DFT results

## Zr3O3N2 (Cm), excess electron self-trapped as a small polaron
DFT-r2SCAN results
remark: no self-trapped carrier was found
self-trapping energy EST: 0.00 eV

## K2CdSe2O6 (R-3m), fluorine dopant on an oxygen site (F_O), under the most favorable growth conditions for the defect
r²SCAN with HSE06 band edges results
defect formation energy E^f for a mid-gap Fermi level: 1.35 eV

## MgSiAsP (I2_12_12_1), carbon dopant on a phosphorus site (C_P)
r²SCAN with HSE06 band edges results
unpaired electron number in the q = 0 state: 1
unpaired electron number in the q = -1 state: 0.00

## magnesium mercury selenide (Mg3HgSe4) (P-43m), fluorine dopant on a selenium site (F_Se)
r²SCAN+rVV10 with HSE06 band edges results
(+/-) defect level above the top of the valence band: 1.75 eV
(+/-) defect level below the bottom of the conduction band: 0.58 eV

## barium indium arsenide (BaIn2As2) (P2/m), (10-1) facet, terminated by a half layer of Ba over Ba
r²SCAN+rVV10 results
surface energy: 0.88 J/m^2

## monoclinic HfO2, calcium-calcium pair (Ca_Hf–Ca_Hf)
DFT-HSE06 results
remark: the host may rearrange around Ca_Hf–Ca_Hf(0); the host may rearrange around Ca_Hf–Ca_Hf(-1)
(0/-) defect level above the top of the valence band: 0.78 eV
(0/-) defect level below the bottom of the conduction band: 4.90 eV

## 2H-MoS2 (P6_3/mmc), carbon dopant on a sulfur site (C_S)
DFT-HSE06 results
(0/-) defect level above the top of the valence band: 0.63 eV
(0/-) defect level below the bottom of the conduction band: 0.80 eV
(-/2-) defect level above the top of the valence band: 1.41 eV
(-/2-) defect level below the bottom of the conduction band: 0.03 eV

## β-Si3N4, oxygen-carbon pair (O_N–C_Si)
DFT-HSE06 results
remark: C_Si–O_N(-7) can rearrange into a lower defect; the host may rearrange around C_Si–O_N(-7); C_Si–O_N(-7) may not be converged; some electrons of C_Si–O_N(-7) may be the host's own; shallow levels aren't counted
q_min (most negative stable charge): -7 e

## H-type La2Si2O7 (P-1), neutral silicon vacancy (V_Si), Wyckoff 2i, x = 0.23, y = 0.4, z = 0.61, silicon-rich growth
DFT-r2SCAN results
change in total magnetization: 0.0 μ_B

## K3B6O10Br (R3m), bromine vacancy (V_Br), under the most favorable growth conditions for the defect
r²SCAN with HSE06 band edges results
defect formation energy E^f for a mid-gap Fermi level: 0.27 eV

## magnesium zinc oxide (Mg3ZnO4) (Pmmm), oxygen vacancy (V_O), 2s site at (0.5, 0, 0.24)
DFT-HSE06 results
remark: further charges may be stable
(2+/+) defect level above the top of the valence band: 2.28 eV
(2+/+) defect level below the bottom of the conduction band: 2.60 eV
(+/0) defect level above the top of the valence band: 2.72 eV
(+/0) defect level below the bottom of the conduction band: 2.16 eV

## Fe2La2O3S2 (I4/mmm), neutral sulfur vacancy (V_S), S-rich regime
DFT-r2SCAN results
formation energy: 2.99 eV